First-principles data

MS2 run on monoclinic Ca2HgO2I2 in C2/m finished: mean electron mass = 0.43 electron masses
PBEsol run on monoclinic ordered Ga0.8Al0.2Sb in Cm (remark: doubtful: it relaxed to a cell whose proportions differ from the given one's by over 8%) finished: volume = 28.7 Å³ per atom